Simulation summary

| crystal | symmetry | case | functional | remark | result |
|---|---|---|---|---|---|
| wurtzite-stannite Cu$_2$CdSiSe$_4$ | - | dysprosium at the cadmium position (Dy$_\text{Cd}$) | r2SCAN with HSE06 band edges | further charges may be stable; 4f levels left out | (+1/0) level relative to the valence band maximum 1.55 eV; (+1/0) level's depth below the conduction band minimum 0.02 eV |
| 2H-ZnSe | - | selenium vacancy (V$_\text{Se}$) | r2SCAN with HSE06 band edges | - | (+2/0) level relative to the valence band maximum 1.33 eV; (+2/0) level's depth below the conduction band minimum 1.12 eV |
| tetragonal Ag2 B1 Ga1 Se4 | #82 | silicon at the gallium position (Si$_\text{Ga}$) | DD-RSH-CAM | - | (+1/−1) level relative to the valence band maximum 1.99 eV; (+1/−1) level's depth below the conduction band minimum 0.30 eV |
| CuNb13O33 | C2/m | Nb on Cu's site | r2SCAN with HSE06 band edges | further charges may be stable; By its imaginary polar vibration the perfect crystal would distort at 0 K, and these numbers are for the undistorted form | (+3/+2) level relative to the valence band maximum 1.47 eV; (+3/+2) level's depth below the conduction band minimum 0.51 eV |
| rhombohedral Ba1 F6 Sn1 | #148 | nickel at the tin position (Ni$_\text{Sn}$) | hybrid DFT (HSE06) | - | (+1/0) level relative to the valence band maximum 0.02 eV; (+1/0) level's depth below the conduction band minimum 7.82 eV; (0/−1) level relative to the valence band maximum 3.41 eV; (0/−1) level's depth below the conduction band minimum 4.43 eV; (−1/−2) level relative to the valence band maximum 4.42 eV; (−1/−2) level's depth below the conduction band minimum 3.43 eV |
| α-quartz SiO2 | P3221 | Mg on Si's site next to interstitial Li | PBE0 | the host may rearrange around Mg_Si–Li_i(+2) | (+2/+1) level relative to the valence band maximum 0.87 eV |
| polar orthorhombic HfO$_2$ | #29 | beryllium at the hafnium position (Be$_\text{Hf}$) | r2SCAN with HSE06 band edges | further charges may be stable | (0/−2) level relative to the valence band maximum 1.41 eV; (0/−2) level's depth below the conduction band minimum 4.67 eV |
| monoclinic ordered Mg$_{0.75}$Zn$_{0.25}$O | #8 | chlorine at the oxygen position (Cl$_\text{O}$), at (0.3, 0, 0.3), Wyckoff 2a | hybrid DFT (HSE06) | - | (+1/0) level relative to the valence band maximum 4.21 eV; (+1/0) level's depth below the conduction band minimum 0.11 eV |